DFT results

Task: estimate the r²SCAN+rVV10 result for Ni4La2AsPN2 (No. 38) (remark: doubtful: it includes the strain energy of another functional's geometry).
Answer: formation energy per atom -0.95 eV atom⁻¹

Q: What does HSE06 give for ZrRhNiCu (Pmmm) (+1.5% uniaxial strain along [001])?
A: The density of states within about 0.2 eV of the Fermi energy is 0.180 states/eV per atom, the ⟨v_F⟩ is 4.412 10⁵ m/s, the E_strain is 1.841 meV per atom and the uniaxial tensile stress (negative in compression) is 2.658 GPa.

Task: estimate the TASK result for Ni2V (No. 63) (keeping the NbNi2 lattice).
Answer: density of states within about 0.4 eV of the Fermi energy 0.771 states/eV per atom

Q: What does SevenNet-0 (machine-learned potential) give for Co2NiRu5 (I4/mmm)?
A: The formation energy per atom is 0.13 eV atom⁻¹.

Task: estimate the r2SCAN result for NaSr2LaSe4 (P2/m) (-1% biaxial strain in the (001) plane).
Answer: maximum distance from Se to its first-shell neighbors 3.140 Å and strain perpendicular to the (001) plane 0.787 %

Task: estimate the HSE06 result for CdSr2Se2F2 (No. 115).
Answer: computed E_gap 2.95 eV

Q: What does r2SCAN give for Ti2N (No. 162)?
A: The density of states within about 0.2 eV of the Fermi energy is 0.758 states/eV per atom.

Task: estimate the r²SCAN-L result for AgCdTa (No. 129).
Answer: atomic volume 18.7 Å³ per atom

Q: What does WC give for CdSiF6 (No. 148)?
A: The electron effective mass is 0.60 m_e.

Task: estimate the PBEsol result for Zn3Cd4S5Te2 (No. 160) (+1% biaxial strain parallel to (0001)).
Answer: lowest optical-branch frequency at the BZ center (negative for an imaginary mode) 17.83 cm^-1

Task: estimate the LDA result for B2AsN (P-4m2) (+1.5% biaxial strain in the (001) plane, other dimensions held).
Answer: E_strain 6.271 meV per atom and avg. in-plane stress (+ = tension) 7.319 GPa

Q: What does EAM (force field) give for AgAu2Cu2 (No. 15) (+1.5% biaxial strain parallel to (001))?
A: The E_strain is 4.251 meV per atom and the avg. in-plane stress (+ = tension) is 2.888 GPa.